formula & space group & case & method & remark & result \\
\hline
amorphous Si$_3$N$_4$ film surface with NH$_2$ and NH site densities of 4.3 and 4.3 nm⁻², respectively & - & reaction N-H* + MoO2Cl2 → N-MoO2Cl* + HCl at a full inhibitor layer of methanesulfonic acid (bound by MeSO3H + NH2* → CH3SO3* + NH3; 3.4 per nm²), less one molecule per cell,, 1.16 nm² cell & optB88-vdW//r²SCAN+rVV10 & not checked against measurements; its edge-sharing tetrahedra may be unusually reactive; one patch of a glass that a learned potential made; the slab has a lower form & E$_{TS}$ relative to the separated reactants 0.48 eV; reaction barrier from the adsorbed state 1.60 eV; reaction energy from the separated reactants to the adsorbed products -0.23 eV; reaction energy to the fully separated products, referenced to the separated reactants 0.14 eV \\
clean copper (111) surface & - & WCl5 adsorbed, 0.88 nm² cell, gas at 10 Pa & transition-state theory on r²SCAN+rVV10 & - & log₁₀ of the equilibrium fractional surface coverage of the undissociated molecule at 250 °C, reactions excluded 0.0 \\
4H-CSi & P6$_3$mc & Mn at the Si position (MnSi), on the quasi-cubic site of Si, net spin 3 μB at charge 0 and 4 μB at charge -1 & HSE06 & such barriers missed their lab check, and real ones can be far lower & Marcus electron-capture barrier, q = 0 1.15 eV; Marcus barrier for hole capture in charge state -1 0.95 eV \\
tetragonal Al$_3$Nb & I4/mmm & Nb-site vacancy (VNb), D022 structure & r2SCAN & this method missed its lab check on diffusion in compounds & effective formation energy at 300 °C and exact stoichiometry 1.87 eV \\
tetragonal Ge$_2$LaNi$_2$ & I4/mmm & r2SCAN structure & PBEsol + Boltzmann transport with a constant mean free path & the same calculation in r2SCAN missed its lab check & apparent Hall density at T = 295 K based on the magnitude of the average R$_H$ 4.64 ×10²² cm⁻³; Hall mobility per nm of mean free path at 295 K 1.21 cm2/V·s \\
gas-phase dissociative ionization e⁻ + SnH2(NCMe) → SnH2⁺ (as loosely held pieces) + MeCN + 2 e⁻ & - & NCMe: acetonitrile & PBE0-D3(BJ)//ωB97X-D3(BJ) & not checked against measurements & thermochemical threshold at 0 K 8.38 eV \\
H-terminated Si$_{0.5}$Ge$_{0.5}$(100)-(2×1) surface with one H per dimer atom & - & etch step (*Si)2GeF2 + HF(g) + H2O(g) → (*Si)GeF3 + *SiH + H2O(g) (HF breaking the Ge-Si back bond, with H2O as the proton's relay; once the site has reacted with 1 HF), at a site where one Ge atom starts bonded to F at 1.74, F at 1.76, Si at 2.39, Si at 2.39 Å, 1.22 nm² cell & transition-state theory on ωB97M-V//r²SCAN+rVV10 & r2SCAN+rVV10 missed its lab check on barriers; a lower path may exist; one random arrangement of the alloy & lg(k/s⁻¹) at 25 °C, reactant already adsorbed -23.3; lg(k/s⁻¹) at 250 °C, reactant already adsorbed -8.2; lg(k/s⁻¹) at 600 °C, reactant already adsorbed -0.2 \\
bilayer 3R-WS$_2$ with stacking sequence AbA-BcB from bottom to top & - & at -4% biaxial strain, sites lettered from the bottom, anions in capitals & HSE06 on r²SCAN+rVV10 geometries & not checked against measurements & calculated energy band gap 2.17 eV \\
AlMe3 adsorbed on fluorinated anatase TiO2(101), with 5.2 terminal F and 5.2 bridging F per nm² & - & coverage 0.86 per nm², intact & r²SCAN+rVV10 & not checked against measurements; the gap nearly closes, so it's sensitive to the cell and method; at best metastable, as a reacted form is lower in r2SCAN+rVV10 & E$_{ad}$ with ½ E(Al2Me6) as the gas-phase reference -0.30 eV \\
α-quartz SiO2 & P3221 & interstitial Au, charge +2, spin 1/2, about C2 symmetry, nucleus: Si with 4 O at 1.57 to 1.70 Å, 2.88 Å from the atom with the most spin, mean of 2 alike & HSE06 & the isotropic part lacks core polarization & ²⁹Si HFC A$_{xx}$ (principal value of smallest magnitude) 4.78 MHz; middle principal silicon-29 HFC value by magnitude 5.22 MHz; ²⁹Si principal hyperfine coupling constant of largest magnitude 6.05 MHz \\
the reaction Ta(CH2)(CH3)2Cl2* → Ta(CH3)2Cl2* + CH2* on N-terminated ε-TaN(10-11) & - & - & harmonic transition-state theory on optB88-vdW//rev-vdW-DF2 & the same calculation in rev-vdW-DF2 missed its lab check on barriers & log10 k$_{fwd}$ (s⁻¹) at 200 °C 7.6; log10 k$_{fwd}$ (s⁻¹) at 300 °C 8.6; log10 k$_{fwd}$ (s⁻¹) at 400 °C 9.3; base-10 logarithm of the per-site reverse rate constant in s⁻¹ at 300 °C and unit coverages 5.6 \\
molybdenite (MoS$_2$) & P6$_3$/mmc & Ce at the Mo position (CeMo) & HSE06 & not checked against measurements & lowest stable charge state q -2 e \\
organosilicate glass (SiCOH) in porous form (methyl:Si = 2:3, cell formula Si$_{27}$C$_{18}$O$_{45}$H$_{54}$) & - & reaction Si-O + NH3 → Si-NH2 + H-O of one molecule with one Si-O bond, at one 1.62 Å bond picked as typical, with the attacked Si bonded to 3 O and 1 C, and the leaving O to 2 Si at an angle of 141° to the bond & r²SCAN+rVV10 & this method missed its lab check on reaction energies; the glass is a bond-switching model & reaction energy ΔE referenced to the isolated molecule and the bare glass, negative if favorable 0.59 eV \\
bare Ta(110) & - & Ru atom (in C8H10O2Ru; bonded to 6 C, and to Ta of the surface) of the adsorbed product of the step Ru(dmbd)(CO)3 → Ru(dmbd)(CO)2* + CO* (dmbd = 2,3-dimethylbutadiene), coverage 0.81 per nm² & r²SCAN ΔSCF on r²SCAN+rVV10 geometries & its lab check passed, but had no case like this; its calibration, in a metal, may not carry over; the product may have lower forms; less sure for a transition metal in a compound & Ru 3d5/2 core-level binding energy relative to E$_F$ (calibrated against one experimental peak) 280.24 eV \\
Rh_3 on Si(111):CH$_3$, one CH$_3$ per outermost Si atom & - & lowest form found, unreacted with the surface & PBEsol & the same calculation in r2SCAN+rVV10 missed its lab check; may include a change of the surface itself & formation energy per atom with respect to bulk metal 3.26 eV; per-atom atomization energy of the supported cluster, to free atoms and the bare surface 3.41 eV \\
hydroxylated m-HfO$_2$($\bar{1}$11) with terminal and bridging OH coverages of 2.3 and 2.3 nm⁻² & - & C atom (in C8H13HfO; bonded to 3 H and Hf, and to Hf of the surface) of the adsorbed product of the step O-H* + Hf(MeCp)2Me(OMe) → O-Hf(MeCp)Me(OMe)* + MeCpH, coverage 0.76 per nm² & PBEsol ΔSCF on r²SCAN+rVV10 geometries & its lab check passed, but had no case like this; the product may have lower forms & C 1s XPS peak position on a binding-energy scale zeroed at the adsorbate-free surface's vacuum level and calibrated with one measured line 288.43 eV \\